Calculated properties

With RPBE//rev-vdW-DF2, we obtain for HCOOH* → CHOH* + O* on Mo(110) precovered with 2.7 CH2CHCH2/nm² (1.12 nm² cell) an activation energy from the adsorbed reactant of 0.40 eV and a difference in gas-referenced transition-state energy between the covered and clean surfaces (covered − clean) of 0.35 eV.

With r2SCAN ΔSCF, we obtain for an In atom (with a share of the trapped electrons; neighbours O at 2.15, 2.17, 2.25 and 2.30 Å; nearest metal Ga at 2.76 Å; 2.13 Å from the defect) at an O vacancy with one H 3.9 Å away (charge -1; as H on metal; the missing O was bonded to 2 Ga and 1 Zn; the metals nearest to the vacant site are Ga at 1.3 Å, Ga at 2.1 Å, In at 2.1 Å, Ga at 3.3 Å and Ga at 3.4 Å) in non-crystalline In–Ga–Zn oxide with [In]:[Ga]:[Zn] = 1:2:1 (remark: not checked against measurements; a learned potential made the glass; metals trap two of the electrons, and in HSE06 such forms are almost never as stable as charge +1; without the cell's charged background, about 0.2 eV higher per unit of positive charge) an In 3d core-level binding energy shift relative to the In average in the defect-free film of -0.35 eV.

With HISS, we obtain for Au_Zn in ZnSe (net spin 1 μB at charge 0 and 0 μB at charge -1) (remark: this method missed its lab check) a (0/-1) acceptor level above the valence band of 0.83 eV and a (0/-1) acceptor level below the conduction band of 2.03 eV. As measured, ZnSe (F-43m) has a defect level above the valence band of 550 meV (for Au, acceptor).

Calculations on the band of the Si-H stretch of SiH bonded to three Si (mixed with the As-H stretch of AsH2 bonded to Si; 3 modes per cell) at the reacting site after the step AsH3(g) → AsH2* + H* (at two bonded surface atoms (bare Si and bare Si)) on (110)-oriented silicon with hydrogen surface termination outside the reaction site (1.3 nm² cell) with r2SCAN+rVV10 (remark: the product may have lower forms) yield an intensity-weighted centroid of the harmonic frequencies of 2158 cm^-1, an anharmonic vibrational frequency in the Morse approximation of 2079 cm^-1 and a harmonic frequency ω of the deuterated analog (D for H) of 1550 cm^-1.

With rev-vdW-DF2, we obtain for bilayer HfS2 in antiparallel alignment as it slides from the AbC AcB to the AbC BaC configuration (under a vertical pressure of 8 GPa, sites lettered from the bottom, anions in capitals) (remark: not checked against measurements; this method probably binds layers somewhat too strongly) a sliding activation barrier Ea of 54.37 meV per unit cell and a barrier height per unit area along the sliding path of 4.798 meV Å⁻².

With PBEsol ΔSCF on HSE06 geometries, we obtain for an O atom (bonded to 2 Si at 1.61 to 1.63 Å with an angle of 149°; 3.4 Å from the defect's centre; 1.4 Å into the amorphous SiO2 from the interface) at an O vacancy (charge 0; 4.6 Å into the amorphous SiO2 from the interface) in a stack of (001)-oriented monoclinic HfO2 on amorphous SiO2 (remark: atoms' shifts narrowly missed their lab check; one small model of the interface; includes this model's interface dipole) an O 1s XPS peak shift on the binding-energy scale, measured from the mean position inside the defect-free monoclinic-phase HfO2 of 1.35 eV, an initial-state contribution to the O 1s core-level shift relative to the average line inside defect-free monoclinic HfO2 of 0.05 eV and an O 1s core-level shift due to final-state effects, taking as reference the mean line inside the defect-free monoclinic HfO2 layer of 1.30 eV.

Calculations on Sn_As in Al3InAs4 [#215] (an ordered alloy) with DFT-r2SCAN yield a Q_Bader(Sn), q = -1 of -1.63 e.

Calculations on (111) cleavage with Au replacing Ir atoms at the fracture plane in Ir [#225] (3.91 Au per nm² or 1 per 4 primitive cells of the plane, neutral cell, cut between atomic planes 2.22 Å apart, with Au on the relaxed surface after cleaving) with DFT-r2SCAN yield a work function (of the face with Au) of 5.5 eV.

With DFT-r2SCAN, we obtain for Ru_i migration in Ti [#194] (remark: not checked against measurements; activation energies built on it missed their lab check) an energy barrier for migration parallel to [001] of 0.35 eV and a migration energy for three-dimensional diffusion of 0.39 eV.

Calculations on a C atom (bonded to 3 H and N; one of 2 alike) of intact adsorbed SiH3(NMe2) on clean Si-Co-Si trilayer-terminated CoSi2(111) (coverage 0.91 per nm²) with RPBE ΔSCF on r2SCAN+rVV10 geometries (remark: not checked against measurements; at best metastable, as a reacted form is lower) yield a core-level C 1s binding-energy shift (relative to C bonded to 3 H and N in gaseous SiH3(NMe2), after adding the adsorbate-free surface's work function) of -0.64 eV.

With LAK on r2SCAN geometries, we obtain for a Ga atom (bonded to 4 O; 2.38 Å from the defect) at interstitial H (charge -1; as H on metal; nearest metals Ga at 1.7 Å, Zn at 1.7 Å, Ga at 2.4 Å, In at 2.9 Å and In at 2.9 Å) in non-crystalline In–Ga–Zn oxide with [In]:[Ga]:[Zn] = 3:2:1 (remark: such values missed their lab check; a learned potential made the glass; usually not the lowest form at this charge) a ⁷¹Ga quadrupolar coupling constant C_Q of 19.5 MHz.

With r2SCAN+rVV10, we obtain for a surface O atom (bonded to H and 2 Al, and to Ta of the adsorbate; donating 2 H bonds to O; 0.1 Å above the adsorbate-free surface's top heavy atom; one of 2 alike) beside the adsorbed product of the step O-H* + Ta(NtBu)(NEt2)3 → O-Ta(NtBu)(NEt2)2* + HNEt2 on hydroxylated α-Al2O3(0001), with 15.3 bridging OH per nm² (coverage 0.73 per nm²) (remark: the product may have lower forms) an interatomic distance between bonded O and H atoms of 0.98 Å, a minimum O–Al bond length of 1.85 Å, a longest O–Al bond length of 2.01 Å, an oxygen–tantalum bond distance to the adsorbate of 2.40 Å and a shortest H···O distance as hydrogen-bond donor of 2.04 Å.

Calculations on Ni_i in zincblende ZnS [#216] with DFT-HSE06 (remark: a lower state may be missing; a further charge may be stable; this method missed its lab check) yield a highest thermodynamically stable charge state of 2 e and a lower end of the stable charge-state range of 0.00 e.

With DFT-HSE06, we obtain for C on N's site with added H near the interface of Si3N4 on the polar faces of GaN (3.9 Å into the GaN from interface 1, the Ga face, (0001), of GaN against Si3N4) (remark: one site in one model) a total spin magnetisation in charge state 0 of 0.00 Bohr magnetons.

Calculations on Hg_Ti in rutile TiO2 (net spin 1 μB at charge -1 and 0 μB at charge -2) with DD-r2SCAN (remark: one charge is never the lowest (negative U); depends on the cell's size) yield a (-1/-2) double acceptor level above the valence band of 0.83 eV and a (-1/-2) double acceptor level below the conduction band of 2.64 eV.

Calculations on the reaction O(g) → O(surface) on O-covered InP(110) at a coverage of 24.5 O atoms/nm², starting from the clean surface (1.47 nm² cell) with rev-vdW-DF2//r2SCAN+rVV10 (remark: r2SCAN+rVV10 missed its lab check on metals; a rebuilt layer, which a real surface needn't reach) yield an average reaction energy from zero to this coverage of -5.98 eV.

With DD-r2SCAN, we obtain for the V_Ga–Zr_Ga pair in beta-Ga2O3 [#12] (on the Ga site with 4 O neighbours at a mean 1.84 Å and the Ga site with 6 O neighbours at a mean 2.00 Å, net spin 1 μB at charge -1 and 0 μB at charge -2, in a metastable form at charge -1 and -2) (remark: one charge is never the lowest (negative U); such values missed their lab check) a reorganisation energy λ for q = -1, starting at the q = -2 equilibrium geometry of 1.33 eV, a Huang-Rhys parameter for charge state -1, from the relaxed geometry of charge state -2 of 31, a 1D effective phonon energy ħΩ, charge -1, -1/-2 CCD of 37 meV, a reorganisation energy λ for q = -2, starting at the q = -1 equilibrium geometry of 1.37 eV, a Huang-Rhys parameter for charge state -2, from the relaxed geometry of charge state -1 of 30 and a 1D effective phonon energy ħΩ, charge -2, -1/-2 CCD of 41 meV.

Calculations on La on Hf's site next to La on Zr's site in HfZrO4 [Pc] (polar orthorhombic phase, Hf and Zr in alternate (001) planes, charge -1, spin 1/2, about C1 symmetry, nucleus: O with 2 Hf at 2.07 to 2.11 Å and 1 Zr at 2.16 Å, 2.68 Å from the atom with the most spin) with DFT-HSE06 (remark: this charge is never the stable one; the defect's images may have set the spin's place) yield a ¹⁷O HFC principal value Aii (lowest in magnitude) of 0.02 MHz, a ¹⁷O A-tensor eigenvalue of intermediate magnitude of 0.19 MHz, a ¹⁷O principal hyperfine coupling constant (largest in magnitude) of -18.6 MHz and a core contribution to the ¹⁷O Fermi contact term of 5.17 MHz.

Calculations on an Al atom (bonded to 3 N at 1.85 to 1.88 Å; 2.0 Å from the defect's centre; 3.4 Å into the Al0.25Ga0.75N from the interface at the Ga face (0001) of Al0.25Ga0.75N) at an N vacancy (charge +1; 4.0 Å into the Al0.25Ga0.75N from the interface at the Ga face (0001) of Al0.25Ga0.75N) in a stack of Al2O3 on Al0.25Ga0.75N(0001) with PBEsol ΔSCF on HSE06 geometries (remark: atoms' shifts narrowly missed their lab check; one small model of the interface; the glass has partly ordered; the frozen core made Al's shifts 12% off in test molecules) yield an Al 2p CLS vs. the mean BE in the defect-free Al0.25Ga0.75N interior of 0.75 eV, an Al 2p initial-state shift with respect to the average binding energy in the interior of the Al0.25Ga0.75N without the defect of 1.10 eV and a screening contribution to the Al 2p core-level shift, referenced to the average inside the Al0.25Ga0.75N without the defect of -0.35 eV.

Calculations on the band of the twist of NH2 bonded to Hf and Si (mixed with the rock of NH2 bonded to Hf and Si; the lower in wavenumber of 2 such; one mode per cell) at the reacting site before the step N-H* + N-Hf(NH2)3* → (N)2Hf(NH2)2* + NH3 (earlier: HfCl4 binds at N-H and loses Cl as HCl, then NH3 replaces the grafted group's Cl with NH2, releasing HCl (three times)) on β-Si3N4(0001) with 6.0 NH2 and 6.0 NH per nm² (1.5 nm² cell) with DFT-PBEsol (remark: not checked against measurements) yield an infrared intensity per cell for polarization perpendicular to the surface of 14 km/mol.

Calculations on Ga_W in WN [#221] with DFT-r2SCAN yield a Bader charge on Ga of 1.33 e, a Ga magnetic moment of 0 Bohr magnetons, an Ω_rel of -1.2 Å3 and a nearest Ga–N separation of 2.06 Å.

Calculations on the reaction PH2C(CH3)3(g) → PHC(CH3)3* + H* (dissociative adsorption) at neighbouring atoms of two dimers in one row (bare Ge and bare Ge) on clean Ge(001)-(2×1) surface (2.56 nm² cell) with transition-state theory on r2SCAN+rVV10 (remark: this method missed its lab check on barriers) yield a log10 of the rate constant in s⁻¹ from the adsorbed state at 300 °C of 6.4, a log10 of the rate constant in s⁻¹ from the adsorbed state at 400 °C of 7.4 and a log10 of the rate constant in s⁻¹ from the adsorbed state at 500 °C of 8.1.

With RPBE//rev-vdW-DF2, we obtain for C2 adsorbed on Rh(211) with a precoverage of 3.7 CHC nm⁻² (1.07 nm² cell) (remark: the same calculation in rev-vdW-DF2 missed its lab check on clean surfaces) an E_f (vs. CH4(g), H2(g)) of 4.31 eV and a change in adsorption energy relative to the clean surface (positive = weaker binding) of 1.12 eV.

With DFT-HSE06, we obtain for Zn on Hf's site near the interface of amorphous HfO2 on amorphous InGa3Zn2O8 (0.1 Å into the amorphous InGa3Zn2O8 from interface 1, at a site bonded to 6 O) (remark: one site in one model; a metastable level; includes a wider rearrangement of the stack; involves a charge at which the stack's own anions bond to each other; not converged with the cell's size; this method missed its lab check; includes rebonding) an E − EV of amorphous InGa3Zn2O8 for the vertical +1 → 0 transition of 3.44 eV, a structural relaxation energy after vertical charging, q = +1 to q = 0 of 1.67 eV and an offset ΔQ of the potential energy minima in the configuration coordinate diagram, +1/0 of 6.9 amu^½ Å.